First-principles data

* amorphous gallium-zinc oxide (1:1 Ga:Zn), O atom (neighbours Ga at 1.82 Å (which has 4 O), Ga at 1.90 Å (3 O), Zn at 1.96 Å (4 O); 3.5 Å from the defect) at an O vacancy (charge 0; the missing O was bonded to 3 Ga; nearest metals Ga at 1.5 Å, Ga at 1.9 Å, Ga at 2.1 Å, Zn at 3.2 Å and Zn at 3.6 Å), broadening = 1 eV, energy calibrated to expt. ZnO peak: r2SCAN with half a core hole (remark: not checked against measurements; a learned potential made the glass; includes a lasting rearrangement of the glass) maximum cross section σ_max of the sole O K-edge absorption peak 1.35 Mb
* amorphous indium-zinc oxide (5:1 In:Zn), O atom (bonded to 3 In; 3.69 Å from the defect) at an O vacancy with one H 2.1 Å away (charge -1; as H on metal; the missing O was bonded to 3 In; the metals nearest to the vacant site are In at 1.7 Å, In at 1.8 Å, In at 2.2 Å, In at 3.6 Å and In at 3.9 Å): HSE06 on r2SCAN geometries (remark: such values missed their lab check; a learned potential made the glass; the structure isn't a minimum in HSE06; metals trap two of the electrons, and in HSE06 such forms are almost never as stable as charge +1) NQCC C_Q for ¹⁷O 5.92 MHz
* SiHI₂ on the Si-terminated (110) surface of Mo₃Si precovered with 5.9 I/nm², periodic surface cell of 1.35 square nanometres: optB88-vdW//rev-vdW-DF2 (remark: the same calculation in rev-vdW-DF2 missed its lab check on clean surfaces; the layer rearranges into a higher form than its reference, and a lower one may exist) formation energy w.r.t. HI(g) + SiH₄(g) + H₂(g) -1.02 eV
* gaseous BiF, name: bismuth monofluoride: binary-encounter-Bethe (BEB) theory on G0W0 levels//ωB97X-D3(BJ) (remark: not checked against measurements) 70 eV total electron ionisation (EI) cross-section 5.87 Å², 100 eV total electron ionisation (EI) cross-section 5.61 Å², 200 eV total electron ionisation (EI) cross-section 4.41 Å², 500 eV total electron ionisation (EI) cross-section 2.60 Å², 1000 eV total electron ionisation (EI) cross-section 1.58 Å²
* acetylacetone (enol) adsorbed on hydroxylated monoclinic ZrO2(001), with 7.5 bridging OH per nm², coverage 0.93 per nm², intact: r2SCAN+rVV10 (remark: at best metastable, as a reacted form is lower in r2SCAN+rVV10) shortest O(adsorbate)-Zr(surface) bond length 2.35 Å, minimum H···O distance of the O–H···O hydrogen bonds donated by the adsorbate 1.53 Å, largest Δr(C–O) upon adsorption -0.011 Å, largest Δr(O–H) upon adsorption -0.010 Å
* substitutional Hf on one Sc site 2.6 Å below the Sc-terminated ScSi(010) surface, b > a > c: BEEF-vdW on rescaled rev-vdW-DF2 geometries (remark: the same calculation in rev-vdW-DF2 missed its lab check on pure metals; reference state: run without spin, though it may be magnetic) energy of the impurity at this site relative to the same kind of site 4.8 Å deep (negative means more stable here) 0.02 eV
* amorphous indium-zinc oxide (1:1 In:Zn), Zn atom (bonded to 4 O; 3.68 Å from the defect) at an O vacancy holding one H (charge +1; as H on metal; the missing O was bonded to 1 In and 2 Zn; nearest metals Zn at 1.7 Å, Zn at 1.9 Å, In at 2.2 Å, Zn at 3.3 Å and Zn at 3.5 Å): HSE06 on r2SCAN geometries (remark: such values missed their lab check; a learned potential made the glass) ⁶⁷Zn quadrupolar coupling constant C_Q 25.5 MHz
* elementary step SiH₃N(CH₃)₂* → SiH₂N(CH₃)₂* + H* on the Si termination of tetragonal WSi₂(112) at 18.5 nm⁻² W precoverage, periodic surface cell of 1.24 square nanometres: r2SCAN+rVV10//rev-vdW-DF2 (remark: the same calculation in rev-vdW-DF2 missed its lab check on clean surfaces' barriers; the saddle has no imaginary mode on a rigid slab; the layer is metastable; it binds differently on the clean surface) change in transition-state energy from the clean surface, with both energies relative to the gas -3.24 eV
* the aqueous equilibrium [Au(C6H5N3)(H2O)]⁺ ⇌ [Au(C6H4N3)(H2O)] + H⁺, ligand, in any protonation state: benzotriazole: DLPNO-CCSD(T)/CBS//B3LYP-D4 plus ωB97M-V/SMD solvation with no outer waters and a literature proton hydration energy (remark: the same calculation in ωB97M-V/SMD missed its lab check; the method's mean absolute error on like measurements is 4.4 log units) −log Ka at 25 °C 2.5
* amorphous indium-gallium oxide (1:5 In:Ga), In atom (bonded to 6 O and 1 H; to 6 O without the defect; 1.94 Å from the defect) at interstitial H (charge -1; as H on metal; nearest metals Ga at 1.9 Å, In at 1.9 Å, Ga at 3.0 Å, Ga at 3.2 Å and Ga at 3.5 Å): r²SCAN (remark: not checked against measurements; a learned potential made the glass; usually not the lowest form at this charge; without the cell's charged background, about 0.2 eV higher per unit of positive charge; with the core hole its sign may differ) initial-state chemical shift of the In 1s binding energy from its mean in the defect-free film 0.21 eV, initial-state ΔBE(In 1s) vs. the same atom without the defect 0.40 eV
* glassy HfAl₂O₅, reaction Al-O + H2 → Al-H + H-O of one molecule with one Al-O bond, single 1.8 Å bond picked for low TS energy, attacked Al 4-fold coordinated by O, leaving O 3-fold coordinated by Al with its other bonds at 120° and 131° to this one: r2SCAN+rVV10 (remark: this method missed its lab check on reaction energies; a learned potential made the glass; other bonds change too; the search is unsure in glasses with a metal; includes a lasting rearrangement of the glass) ΔGr (T = 25 °C, pi = 1 bar for every gas) 1.15 eV, ΔGr (T = 400 °C, pi = 1 bar for every gas) 1.65 eV, ΔGr (T = 900 °C, pi = 1 bar for every gas) 2.33 eV
* gas-phase dissociation Hf(NHtBu)(OMe)3⁻ → Hf(OMe)3 + NHtBu⁻: ωB97M-V//ωB97X-D3(BJ) (remark: not checked against measurements; the ion is at best metastable) dissociation energy at 0 K 2.94 eV
* monoclinic HfO2 [P21/c], F on O's site next to Nb on Hf's site, charge -1, spin 1/2, on the O site with 3 Hf at a mean 2.08 Å, about C1 symmetry, nucleus: F with 2 Hf at 2.09 to 2.22 Å and 1 Nb at 2.24 Å, part of the defect, 2.24 Å from the atom with the most spin: r2SCAN on HSE06 geometries (remark: this charge is never the stable one) Voronoi atomic spin population ρ 0.017 electrons
* TS of the ligand exchange BCl₂CH₃(g) + Al(CH₃)₃(g) → BCl(CH₃)₂(g) + Al(CH₃)₂Cl(g), singlet reaction channel: ωB97X-D3(BJ) distance between the B and Cl atoms of the bond being broken 1.83 Å, B-Cl Mayer bond order (breaking bond) 1.00, distance between the Al and C atoms of the bond being broken 2.00 Å, Al-C Mayer bond order (breaking bond) 0.89, forming B–C bond length 2.49 Å, B–C Mayer bond order (forming bond) 0.22
* Cu [Fm-3m], Mn-F pair (Mn on Cu's site and F on Cu's site), 108-site supercell, 4.00 Å apart, on lattice sites 3.57 Å apart, sharing no host neighbours: r²SCAN V_rel(pair) − ΣV_rel(isolated defects) 0.1 Å^3, largest displacement among the host lattice atoms 0.07 Å, partial charge on manganese from Bader analysis 0.71 e, d_min(Mn-Cu) 2.55 Å, Mn off-site displacement 0.00 Å, partial charge on fluorine from Bader analysis -0.75 e
* metal–ferroelectric–metal stack (P4mm BaTiO₃ (001) film, VN (001) electrodes, short-circuited), 16 cation planes thick, ending in TiO2 below and BaO above, rock-salt VN strained to fit the film, abrupt single-domain model, polarized toward the top interface: r2SCAN+rVV10 (remark: not checked against measurements; carriers spilled into the film in r2SCAN+rVV10, so barriers and fields reflect a pinned band edge, not the interface) film-center-to-bulk ratio of out-of-plane polarization 101 %
* a-InGaZnO (In:Ga:Zn = 5:1:3), O atom (neighbours Zn at 1.90 Å (which has 4 O), Zn at 2.01 Å (4 O), Zn at 2.03 Å (4 O), In at 2.29 Å (5 O); 3.36 Å from the defect) at an O vacancy (charge +2; the missing O was bonded to 2 In and 2 Zn; nearest metals In at 2.1 Å, Zn at 2.4 Å, In at 2.6 Å, Zn at 2.8 Å and Zn at 2.8 Å): HSE06 ΔSCF on r2SCAN geometries (remark: not checked against measurements; a learned potential made the glass; includes a lasting rearrangement of the glass; without the cell's charged background, about 0.2 eV higher per unit of positive charge) ΔBE(O 1s) relative to the O mean in the defect-free film -0.30 eV
* cubic Y2O3 [Ia-3], N on O's site, net spin 1 μB at charge +2 and 0 μB at charge +1: DD-r2SCAN (remark: one charge is never the lowest (negative U); the spin is unsure) (+2/+1) defect level above the top of the valence band 2.79 eV, (+2/+1) defect level below the bottom of the conduction band 4.02 eV
* intermediate for In-N bond breaking in aqueous HF etching of InN (cluster model InCl₂(H₂O)-NHIn(OH)₂(H₂O)), 3 further explicit waters, etchant at 1 mol/L, a path on which the metal first binds the new group; at this point: with the bond whole and a new group other than water on the metal: B3LYP-D4/C-PCM length of the In–N bond to the leaving group 2.221 Å, In–F distance to the incoming group 2.136 Å, ∠(new bond, bond to LG) 88 degrees
* glassy GeSe, reaction Ge-Se + HCl → Ge-Cl + H-Se of one molecule with one Ge-Se bond, one representative reaction site, 2.43 Å bond, target Ge linked to 2 Se and 1 Ge, leaving-group Se linked to 2 Ge at 104° to that bond: r2SCAN+rVV10 (remark: this method missed its lab check on reaction energies; a learned potential made the glass; the attacked bond doesn't fully break) product-state energy with the free molecule plus empty glass as the zero of energy (negative = more stable) 0.59 eV
* the aqueous oxidation of the Si-Si bond of SiHF-Si on an edge of a ten-atom cage cut from silicon and capped with H, as on a (100) face (a cluster model of silicon) by ClO⁻, 3 further explicit waters, etchant at 1 mol/L, an alternative to the lowest path found, one-step oxidation: ωB97M-V/C-PCM//B3LYP-D4 (remark: this method missed its lab check; only the oxidant's O transfer was searched, and its Cl transfer may be much faster) activation free energy at 25 °C (largest rise from the reactants or any earlier minimum) 36.2 kJ/mol
* product complex of the gas-phase abstraction SiH(N(CH3)2)3 + O → Si(N(CH3)2)3 + OH, triplet state: PBE0-D3(BJ)//ωB97X-D3(BJ) (remark: not checked against measurements) 298 K enthalpy referenced to the isolated reactants -70.9 kJ/mol
* fluorinated ZnO(101̄0) surface of wurtzite, 11.9 F per nm², F atom (in FXe; bonded to Xe) of reacted XeF2 (split into FXe (on O) and F (on Zn)), adsorbate coverage of 0.75 per nm²: r2SCAN on r2SCAN+rVV10 geometries (remark: the surface is metastable, as it has a lower form; other products may be lower; less sure, as electrons probably drifted into a level that the hole pulls down) q_Bader(F) with the core hole (hole charge included) 0.04 e, increase in the adsorbate's Bader electron population with the core hole (an overestimate of the charge transfer) 0.53
* a single Nb adatom on monolayer 1T-SnS2: r2SCAN+rVV10 (remark: this method missed its lab check on barriers; a lower route may have been missed) Ea for hopping along the fast-diffusion direction 1.145 eV
* gas-phase silylation Mo((CH3)3CN)2Cl2 + Si2H6 → Mo((CH3)3CN)2(SiH3)Cl + SiH3Cl: r2SCAN-D4//ωB97X-D3(BJ) (remark: not checked against measurements) 298 K activation enthalpy for the singlet channel measured from the separated-reactant asymptote 123.3 kJ/mol
* InMe3 adsorbed on amorphous Ta2O5 with 4.7 OH per nm², coverage 0.79 per nm², intact: HSE06-D3//r2SCAN+rVV10 (remark: not checked against measurements; partly dissociated, with a bond stretched by over 18%; distant slab atoms move, so it may depend on the cell's size; one small patch, and a learned potential made the glass; the surface is metastable, as it has a lower form) adsorption energy E_ads (negative = exothermic) -1.34 eV
* HfZrO4 [Pc], Sc on Hf's site next to Si on Hf's site, polar orthorhombic phase, Hf and Zr in alternate (001) planes, charge 0, spin 1/2, about C1 symmetry, nucleus: Zr with 7 O at 2.04 to 2.34 Å, 3.53 Å from the atom with the most spin: r2SCAN on HSE06 geometries (remark: a lower, rearranged state exists; the isotropic part is numerically unsure by about 3 MHz; the isotropic part lacks core polarization; in a test radical the isotropic part was over 25% off the all-electron value) a_iso(⁹¹Zr) 3.59 MHz
* reaction SiH3CH3* → CH3* + SiH3* on Ni-terminated δ-Ni2Si(100) (axes b < a < c) precovered with 5.7 CO per nm², periodic surface cell of 1.05 square nanometres: rev-vdW-DF2 (remark: this method missed its lab check on clean surfaces' barriers; the layer rearranges into a higher form than its reference, and a lower one may exist; only an estimate, as no saddle converged) forward activation barrier from the adsorbed reactant 1.81 eV, ETS − E(separately adsorbed products) 1.44 eV, saddle-point energy with respect to the gaseous reactant 0.42 eV
* 1T-HfS2 [P-3m1], Bi on S's site, with the pure elements as reservoirs: r2SCAN+rVV10 with HSE06 band edges (remark: not checked against measurements) formation energy for EF in the middle of the band gap 3.54 eV, equilibrium charge state for a mid-gap Fermi level 1 e
* Sb ad-cluster of 6 atoms on Pt(111), prior to any reaction with the substrate: GGA-PBEsol (remark: the same calculation in r2SCAN+rVV10 missed its lab check; a larger cell may hold a lower, longer shape) energy of the heaped or upright form relative to the flat-lying form 4.53 eV
* bare aluminum (111) substrate, band of the skeletal bend at CH bonded to two C and Ru (mixed with the antisymmetric Ru-C stretch of CH bonded to two C and Ru; the lower in wavenumber of 2 such; 2 modes per cell) at the reacting site after the step RuCp2 → Ru(C5H5)* + C5H5*, slab model with a cell area of 1.1 nm²: GGA-PBEsol (remark: not checked against measurements; the product may have lower forms) integrated IR absorption intensity per cell, polarised along the surface normal 0.0 km/mol
* zinc blende gallium arsenide [#216], Pd(Ga) defect, charge 0, spin 3/2, about Td symmetry, nucleus: As with 4 Ga at 2.45 to 2.46 Å, 10.12 Å from the atom with the most spin, mean of 12 alike: HSE (remark: the ground state is unsure) ⁷⁵As NQCC 1.20 MHz, Voronoi atomic spin population ρ 0.008 electrons, p-orbital spin population in the atom's PAW sphere 0.004 electrons